First-principles data

Formula; Space group; Method; Remark; DOS within ~0.4 eV of EF [states/eV per atom]
Sr2Cu3Al6; P-62m, No. 189; r2SCAN+D3(BJ)-ATM; doubtful; 0.382